Computed values

[rVV10] monoclinic AsBi2SbSe2Te4 [Pm]: volume = 32 Å³/atom
[HISS] ScAlWO6 [P-31c]: calculated band gap = 5.1 eV
[DFT (PBEsol)] orthorhombic PdY [Cmcm], uniaxial strain ∥ [010]: -2.4%: volume = 21 Å³/atom
[DFT (PBEsol)] CsK3H3Br [Pmmm]: volume = 28 Å³/atom
[HSE06 hybrid DFT] Hf2S [P63/mmc], -0.75% biaxial strain in the (0001) plane (remark: doubtful): density of states within about 0.2 eV of the Fermi level = 0.361 states/eV per atom
[PET-OMat-S (machine-learned potential)] Ba2AuAs [R-3m]: formation energy = -0.9 eV/atom
[HSE06 hybrid DFT] tetragonal Mg2SeTe3Zn2 [P-4m2]: density = 4.484 g/cm³, mean distance to the nearest neighbour = 2.656 Å, lattice constant a = 4.362 Å, lattice constant c = 12.48 Å, mean distance from the Mg site to its 4 nearest neighbours = 2.769 Å
[DFT (PBEsol)] Sc6O [P-31m], -3% uniaxial strain along [0001] (remark: without LO-TO splitting): highest zone-center phonon = 386 cm-1